Computed values

formula & case & theory & remark & result \\
\hline
SiOCH, modeled as methylated amorphous SiO$_{2}$ with 2.8 Si-CH$_{3}$ and 1.4 OH per nm² & reaction O-H* + hexyne → O-(hexyne·H)* (hexyne = 3-hexyne), 1.45 nm² cell & r2SCAN+rVV10 & one patch of a glass that a learned potential made; the slab may have a lower form & H-C distance at the transition state (a bond that the reaction forms) 1.19 Å; C-O distance at the transition state (a bond that the reaction forms) 2.29 Å; O-H distance at the transition state (a bond that the reaction breaks) 1.59 Å; lower bound on the transition state's imaginary frequency 930 cm-1; zero-point correction to the transition-state energy (relative to the separated reactants) -0.08 eV \\
amorphous Al$_{2}$O$_{3}$ with 7.2 OH/nm² & reaction O-H* + InMe3 → O-InMe2* + CH4 (InMe3 = trimethylindium), 1.11 nm² cell & r2SCAN+rVV10 & one patch of a glass that a learned potential made; the slab has a lower form & H-C distance at the transition state (a bond that the reaction forms) 1.44 Å; In-O distance at the transition state (a bond that the reaction forms) 3.16 Å; O-H distance at the transition state (a bond that the reaction breaks) 1.21 Å; In-C distance at the transition state (a bond that the reaction breaks) 2.35 Å; lower bound on the transition state's imaginary frequency 1012 cm-1; zero-point correction to the transition-state energy (relative to the separated reactants) -0.05 eV \\